At the PET-MAD (a learned potential) level, B hopping along Si⁰-Ge(for Si²⁺)-O at a Si(001)/SiO2 interface, model A (entry 32: Si-Si 2.36 Å, Si-O-Si 142°) shows a formation energy with respect to the atom in crystalline silicon of 3.34 eV and a reaction energy of the hop of -1.68 eV.
At the HSE06 hybrid DFT level, As migrating along the Si⁰–Si³⁺–O path at the Si(111)/SiO2 interface under -8.5% strain (charge state -1, model A, entry 13: Si–Si = 2.34 Å, Si–O–Si = 133°) (remark: the structure didn't stay intact) shows a defect formation energy relative to the atom in c-Si and an equally charged host of 1.19 eV and a reaction energy of the hop of 4.02 eV.
According to PET-MAD (a learned potential, unrelaxed), Sn_Si at the a-Ti0.50(Si,Ge)0.50/Si0.5Ge0.5 contact (wide sample 5, layer 5, site 4, nearest neighbors: 4 Si) has an energy change on segregation from the bulk of -0.0772 eV.
According to HSE06 hybrid DFT, Li migration in the +1 charge state along O-Si⁴⁺-O at the Si(001)/SiO2 interface (model B, around site 22, Si-O-Si angles 150° and 152°) has a defect formation energy relative to the atom in c-Si and an equally charged host of -2.01 eV, a reaction energy of the hop of -0.566 eV and an E_m of 0.145 eV.